Calculated properties

optB88-vdW//rev-vdW-DF2 predicts that the reaction of one HfBr$_4$, one SiCl$_4$ and 4 H$_2$, all in the gas phase, to give one solid HfSi plus 4 gaseous HBr and 4 gaseous HCl (remark: this method missed its lab check, putting depositions too far uphill) has an electronic reaction energy ΔE$_r$ of 7.42 eV, a reaction free energy at 200 °C with each gas at 1 bar of 5.92 eV, a reaction free energy at 300 °C with each gas at 1 bar of 5.61 eV and a reaction free energy at 400 °C with each gas at 1 bar of 5.31 eV. r²SCAN+rVV10//rev-vdW-DF2 predicts that the reaction Ru(acac)3(g) + 7/3 BH3(g) → Ru(s) + 7/3 BH2OC(CH3)(CHC(CH3)(O))(g) + 4/3 C2H4(g) + 2/3 CO2(g) + 5/6 H2(g) (acac: acetylacetonate) (remark: this method missed its lab check, putting depositions too far uphill) has an electronic reaction energy ΔE$_r$ of -3.95 eV, a reaction free energy at 200 °C with each gas at 1 bar of -5.22 eV, a reaction free energy at 300 °C with each gas at 1 bar of -5.49 eV and a reaction free energy at 400 °C with each gas at 1 bar of -5.75 eV. r²SCAN+rVV10//rev-vdW-DF2 gives the reaction MoCl5(g) + 5/8 Si2H6(g) → Mo(s) + 5/4 SiCl4(g) + 15/8 H2(g) (remark: this method missed its lab check, putting depositions too far uphill) an electronic reaction energy ΔE$_r$ of -3.46 eV, a reaction free energy at 200 °C with each gas at 1 bar of -4.10 eV, a reaction free energy at 300 °C with each gas at 1 bar of -4.21 eV and a reaction free energy at 400 °C with each gas at 1 bar of -4.33 eV. r²SCAN+rVV10//rev-vdW-DF2 gives the reaction Co(acac)2(g) + 8 O2(g) → Co(s) + 10 CO2(g) + 7 H2(g) (acac: acetylacetonate) (remark: this method missed its lab check, putting depositions too far uphill) an electronic reaction energy ΔE$_r$ of -28.87 eV, a reaction free energy at 200 °C with each gas at 1 bar of -34.56 eV, a reaction free energy at 300 °C with each gas at 1 bar of -35.51 eV and a reaction free energy at 400 °C with each gas at 1 bar of -36.47 eV. RPBE//rev-vdW-DF2 gives the reaction 3 AlH3(N(CH3)3)(g) + WF6(g) → W(s) + 3 AlHF2(g) + 3 N(CH3)3(g) + 3 H2(g) (remark: this method missed its lab check, putting depositions too far uphill) an electronic reaction energy ΔE$_r$ of -4.38 eV, a reaction free energy at 200 °C with each gas at 1 bar of -8.06 eV, a reaction free energy at 300 °C with each gas at 1 bar of -8.76 eV and a reaction free energy at 400 °C with each gas at 1 bar of -9.46 eV. r²SCAN+rVV10//rev-vdW-DF2 predicts that the reaction Ni(acac)2(g) + 6 (CH3)2NNH2(g) → Ni(s) + 3 C2H2(g) + 12 HCN(g) + 4 CO(g) + 22 H2(g) (acac: acetylacetonate) (remark: this method missed its lab check, putting depositions too far uphill) has an electronic reaction energy ΔE$_r$ of 35.12 eV, a reaction free energy at 200 °C with each gas at 1 bar of 6.27 eV, a reaction free energy at 300 °C with each gas at 1 bar of 1.51 eV and a reaction free energy at 400 °C with each gas at 1 bar of -3.31 eV. r²SCAN+rVV10//rev-vdW-DF2 predicts that the overall deposition reaction Ti(C$_6$H$_6$)$_2$(g) + 9 AlH(CH$_3$)$_2$(g) → Al$_3$Ti(s) + 6 Al(CH$_3$)$_3$(g) + 2 C$_6$H$_6$(g) + 9/2 H$_2$(g) (remark: this method missed its lab check, putting depositions too far uphill) has an electronic reaction energy ΔE$_r$ of -6.08 eV, a reaction free energy at 200 °C with each gas at 1 bar of -6.41 eV, a reaction free energy at 300 °C with each gas at 1 bar of -6.52 eV and a reaction free energy at 400 °C with each gas at 1 bar of -6.63 eV. RPBE//rev-vdW-DF2 gives the reaction MoF5(g) + 17/4 SiH4(g) → MoSi2(s) + 1/4 SiF4(g) + 2 SiF2(g) + 17/2 H2(g) (remark: this method missed its lab check, putting depositions too far uphill) an electronic reaction energy ΔE$_r$ of -3.66 eV, a reaction free energy at 200 °C with each gas at 1 bar of -6.82 eV, a reaction free energy at 300 °C with each gas at 1 bar of -7.41 eV and a reaction free energy at 400 °C with each gas at 1 bar of -8.01 eV.